1. tetragonal Fe₂ThSi₂ (I4/mmm): r2SCAN+rVV10 (remark: doubtful: it includes the strain energy of another functional's geometry) enthalpy of formation -0.54 eV per atom
2. hexagonal Sn₂Rh₃Ca (P6/mmm): MS1 (remark: doubtful) DOS near E_F (about ±0.2 eV) 0.359 states/eV per atom
3. BaCaSn2O6 (P4/mmm): PBEsol enthalpy of formation -2.26 eV per atom
4. orthorhombic Sc₂Se₃ (Pnma): rev-vdW-DF2 calculated bandgap energy 0.17 eV; vs experiment: Sc2Se3 (Fddd): band gap 2.13 eV
5. Ruddlesden-Popper Zr₃Ba₄S₁₀ (I4/mmm), uniaxial [110] strain of +3%: HSE06 ⟨ε_⊥⟩ -0.835 %
6. monoclinic LiAs₃O₈ (C2/m), -1.5% biaxial strain parallel to (001): r2SCAN (remark: doubtful) directional harmonic mean hole mass ⟨1/m_h*⟩⁻¹ 2.307 m_0
7. alpha-WLa₂O₆, -1.5% biaxial strain parallel to (001): rev-vdW-DF2 (remark: doubtful) directional harmonic mean hole mass ⟨1/m_h*⟩⁻¹ 2.420 m_0
8. orthorhombic Al₅AuMoTa (Pmm2): PBEsol+DMFT largest persistent d-electron local moment in the paramagnet 0.087 μB, largest instantaneous d-electron local moment 1.698 μB, quasiparticle mass renormalization 1.038
9. orthorhombic Ti₅ZrS₈ (Cmmm): GFN1-xTB (tight binding) DOS near E_F (about ±0.4 eV) 2.958 states/eV per atom
10. monoclinic PbZnCdO₄ (P2/m): HSEsol calculated bandgap energy 1.22 eV
11. tetragonal Zn₂SiSe₄ (I4̄2d): PBEsol enthalpy of formation -0.44 eV per atom
12. tetragonal K₂TeBrCl₅ (I4mm), uniaxial [100] strain of +1.2%: evGW0@r2SCAN calculated E_g^dir 4.501 eV